Mg2SnGeP4 in I-4 by GLLB-SC => computed Eg,dir − Eg (GLLB-SC) 0.07 eV
Ti3Pt4Sb4 in I-42m by GLLB-SC => computed Eg,dir − Eg (GLLB-SC) 0.27 eV